Task: estimate the PET-MAD-S 1.6 (machine-learned potential) result for NaBeAs [P-6m2].
Answer: bulk modulus 45 GPa

Q: What does SevenNet-l3i5 (machine-learned potential) give for Mg2CdHgZnSe5 [Cm]?
A: The bulk modulus is 46 GPa.

Task: estimate the PET-OMat-S+D3(BJ) (machine-learned potential) result for Na3Ag3SbAs [R3m].
Answer: bulk modulus 34 GPa

Task: estimate the PET-MAD-S 1.6 (machine-learned potential) result for Ga3BNAs3 [Amm2].
Answer: bulk modulus 94 GPa

Task: estimate the HSE06 result for Hf3Ru2Ni [P4/mmm].
Answer: bulk modulus 191 GPa

Q: What does PET-OMat-S (machine-learned potential) give for Zr3Ru6Sn2Ge [Immm]?
A: The bulk modulus is 192 GPa.

Task: estimate the PBEsol result for Co4Sb3AsS4 [P1].
Answer: bulk modulus 141 GPa

Task: estimate the SevenNet-l3i5 (machine-learned potential) result for ScTi [P-6m2] (periodic 1/1 multilayer).
Answer: bulk modulus 92 GPa

Q: What does EAM (force field) give for NiPt3Au4 [R-3m]?
A: The bulk modulus is 209 GPa.

Q: What does PBEsol give for LaSeF [P6_3mc]?
A: The bulk modulus is 65 GPa.

Q: What does HSE06 give for Pd3AgCu2 [P-3m1]?
A: The bulk modulus is 142 GPa.

Q: What does AM05 give for CaZnSiTe4 [I-4]?
A: The bulk modulus is 18 GPa.

Q: What does PET-OMat-S (machine-learned potential) give for SrAgCuGe2 [I-4m2]?
A: The bulk modulus is 64 GPa.

Task: estimate the PET-OMAD-S (machine-learned potential) result for A15 Zr3Sn [Pm-3n].
Answer: bulk modulus 95 GPa

Q: What does HISS give for SrCaSnO4 [Pmc21]?
A: The bulk modulus is 132 GPa.

Q: What does PBEsol give for ScMo5 [P4/mmm]?
A: The bulk modulus is 201 GPa.

Task: estimate the PET-MAD-S 1.6 (machine-learned potential) result for Ti5Pt3 [P-4m2].
Answer: bulk modulus 169 GPa

Task: estimate the PET-MAD-S 1.6 (machine-learned potential) result for Ag2CdGeSe2Te2 [Fmm2].
Answer: bulk modulus 46 GPa

Task: estimate the PBEsol result for Na2ZnPbSeS3 [Cm].
Answer: bulk modulus 33 GPa

Q: What does PET-MAD-S 1.6 (machine-learned potential) give for Ti2PtAl5 [Cmmm]?
A: The bulk modulus is 124 GPa.

Task: estimate the MACE-MPA-0 (machine-learned potential) result for CaSnP2O8 [C2/m].
Answer: bulk modulus 71 GPa

Q: What does PET-OMat-S (machine-learned potential) give for MnVFe10 [C2/m]?
A: The bulk modulus is 153 GPa.

Task: estimate the MACE-MPA-0 (machine-learned potential) result for HfTiInN [P-3m1].
Answer: bulk modulus 148 GPa

Task: estimate the PBEsol result for MgZn8 [I4/mmm].
Answer: bulk modulus 78 GPa

Q: What does MACE-MPA-0 (machine-learned potential) give for BaPdS2O6 [C2/c]?
A: The bulk modulus is 35 GPa.

Q: What does PET-OMat-S (machine-learned potential) give for Ta5Cr [C2/m]?
A: The bulk modulus is 193 GPa.

Task: estimate the PBEsol result for ZnIn2S2TeSe [P1].
Answer: bulk modulus 35 GPa

Q: What does PET-OMAD-S (machine-learned potential) give for BeZn3SeTe3 [Cm]?
A: The bulk modulus is 54 GPa.

Q: What does PBEsol give for Mn6AlGa2Si3 [Immm]?
A: The bulk modulus is 176 GPa.

Task: estimate the HSE06 result for Ca3MgCu2 [P4/mmm].
Answer: bulk modulus 29 GPa

Q: What does PBEsol give for ScCuTe2 [P-421m]?
A: The bulk modulus is 56 GPa.

Q: What does PET-OMAD-S (machine-learned potential) give for Na2InAlS4 [I-4]?
A: The bulk modulus is 30 GPa.